DFT results

| formula | space group | system | theory | remark | result |
|---|---|---|---|---|---|
| La3Ta2N5Se2 | I4/mmm | (101) surface, ending in half a plane of La over N | r²SCAN | - | tensile surface stress averaged over directions 0.9 N/m |
| (211) Hf2Y2O7 pyrochlore surface | - | terminated by half a layer of YHfO over O, from the bulk band edges | r²SCAN | - | electron affinity 1.4 eV |
| MgCdSi2P4 | I-4 | As on Si's site, site 2d at 0 0.5 0.75 | r2SCAN with HSE06 band edges | - | unpaired electrons (charge +1) 0.00; unpaired electrons (charge 0) 1; unpaired electrons (charge -1) 0.00 |
| wurtzite-stannite Cu2ZnGeS4 | Pmn21 | Al on Ge's site | HSE06 | - | transition level above valence band (0/-1) 0.09 eV; transition level below conduction band (0/-1) 1.68 eV |
| GeAsS | Pnna | Se on S's site, in the growth that favours it most | r2SCAN+rVV10 with HSE06 band edges | further charges may be stable | formation energy with Fermi level in mid gap -0.04 eV |
| ScBiSr2O6 | P21/c | Mg-for-Sc substitution (Mg_{Sc}) | r2SCAN with HSE06 band edges | further charges may be stable | transition level above valence band (0/-1) 0.86 eV; transition level below conduction band (0/-1) 2.85 eV |
| ZnMgSe2 | I-42d | neutral Se vacancy (V_{Se}), Se-rich | r2SCAN+rVV10 | - | formation energy 4.2 eV |
| (01-11) Ru2CaBa3O9 surface | P-3m1 | terminated by Ba2O (out of Ba3O) over O, from the bulk band edges | r²SCAN | - | ionization potential 3.0 eV |
| (111) Fe3Si surface | Fm-3m | terminated by half a layer of Fe over Fe and Si | r²SCAN | - | outer atoms move out from slab middle (Fe) -0.18 Å |
| (10-12) Ga4LaSr surface | P6/mmm | terminated by Ga over Ga and SrLa | r²SCAN | - | surface energy 0.9 J/m² |
| HfTi3N | Pmn21 | (001) surface, ending in HfTi3 over N and, on the other side, ending in N over HfTi3 | r²SCAN | - | mean surface energy 2.47 J/m²; mean tensile surface stress averaged over directions 1.1 N/m |
| CsCdAsSe3 | P21/c | self-trapped electron | r2SCAN+rVV10 | - | trapping energy 0.68 eV; level below conduction band 1.54 eV; distortion energy 0.86 eV |
| (011) ZnPtPdCa2 surface | Imm2 | terminated by Zn over Pt and, on the other side, terminated by Pd over Ca | r²SCAN | - | mean surface energy 1.03 J/m²; mean tensile surface stress averaged over directions 0.6 N/m |
| diamond cubic Si | - | substitutional Sn dopant adjacent to a Si vacancy (Sn_{Si}–V_{Si}) | HSE06 | - | transition level above valence band (+1/0) 0.22 eV; transition level below conduction band (+1/0) 0.92 eV; transition level above valence band (0/-1) 0.68 eV; transition level below conduction band (0/-1) 0.46 eV; transition level above valence band (-1/-2) 0.95 eV; transition level below conduction band (-1/-2) 0.20 eV |
| (11-20) SnCuY3S7 surface | P63 | terminated by Y over Y and 2 S | r²SCAN | - | filled surface states above valence top 0.17 eV; empty surface states below conduction bottom 0.30 eV; tensile surface stress averaged over directions -0.4 N/m |
| Ba3Sc2O6 | I4/mmm | (001) surface, ending in O over Ba, from the bulk band edges | r²SCAN | - | electron affinity 1.6 eV |
| (11-20) Zn7CaO8 surface | P3m1 | terminated by O over Zn4O2 and, on the other side, terminated by CaZn3O4 over O | r²SCAN | - | mean surface energy 0.99 J/m²; mean tensile surface stress averaged over directions -0.1 N/m |
| RhAs2 | P21/c | Se-for-As substitution (Se_{As}), site 4e at 0.34 0.63 0.13, in the growth that favours it most | r2SCAN with HSE06 band edges | further charges may be stable | formation energy with Fermi level at valence band top (charge +1) 0.04 eV; formation energy with Fermi level at valence band top (charge 0) 0.75 eV |
| (010) Mn2Cu3Sr4O4S4 surface | Ibam | terminated by half a layer of Cu2O2 over Sr2MnS2, CuO2, Sr2MnS2, Cu2O2 and Sr2MnS2 | r²SCAN | - | moment within spheres of topmost atoms (Mn) 3.47 μB |
| MnGa2F6 | C2/c | (010) surface, ending in 2 F over 2 F | r2SCAN+U | - | surface energy 0.5 J/m² |
| BaSi6ON8 | Imm2 | - | r2SCAN with HSE06 band edges | - | p type limit above valence band 1.93 eV; n type limit below conduction band 1.48 eV |
| FeB-type HfSi | Pnma | dilute solid solution of bismuth | r²SCAN | it replaces Si; with a chemical potential of -0.93 eV for the replaced atom | heat of solution from its element 2.62 eV |
| (01-11) AlCo2Si2 surface | P-3m1 | terminated by Si over Co | r²SCAN | - | work function 4.7 eV |
| (001) USbTe surface | P4/nmm | terminated by Te over U | r2SCAN+rVV10 | - | moment within spheres of topmost atoms (U) 2.64 μB |
| high-pressure clinoenstatite (MgSiO3) | - | Si vacancy (V_{Si}) | r2SCAN with HSE06 band edges | - | zero phonon line (electron capture at charge 0) 3.99 eV; relaxation energy (electron capture at charge 0) 3.62 eV; mean phonon energy (electron capture at charge 0) 73 meV; lower bound on the Huang Rhys factor (electron capture at charge 0) 49.3; classical barrier to nonradiative capture (electron capture at charge 0) 0.01 eV |
| In2Sc4O9 | P-3c1 | In self-interstitial (In_{i}), in the growth that favours it most | r2SCAN with HSE06 band edges | further charges may be stable | formation energy with Fermi level in mid gap 2.70 eV |
| (021) Al5GaCo6 surface | Cmmm | terminated by Co over Ga | r²SCAN | - | work function 4.3 eV |
| Ni2Ge0.75Fe0.25O4 | Fd-3m | random solid solution | r2SCAN+U | - | formation energy -1.5 eV per atom |
| (001) Zn4ZrSc5 surface | P4/mmm | terminated by Zn over Sc and Zr | r²SCAN | - | work function 4.1 eV |
| alpha-rhombohedral B | - | substitutional C dopant (C_{B}), site 18h at 0.12 0.88 0.39 | r2SCAN with HSE06 band edges | further charges may be stable | unpaired electrons (charge +1) 0.00; unpaired electrons (charge 0) 1 |
| Al2CuAgTe4 | I-42m | Sr-for-Ag substitution (Sr_{Ag}), in the growth that favours it most | r2SCAN+rVV10 with HSE06 band edges | - | formation energy with Fermi level at valence band top (charge +1) 1.56 eV; formation energy with Fermi level at valence band top (charge 0) 3.02 eV; formation energy with Fermi level at valence band top (charge -1) 4.72 eV |
| Zn4CdSe4S | Imm2 | Zn vacancy (V_{Zn}), site 4d at 0 0.2 0.02 | HSE06 | further charges may be stable | transition level above valence band (+2/0) 0.43 eV; transition level below conduction band (+2/0) 1.87 eV; transition level above valence band (0/-1) 0.80 eV; transition level below conduction band (0/-1) 1.50 eV; transition level above valence band (-1/-2) 0.83 eV; transition level below conduction band (-1/-2) 1.47 eV |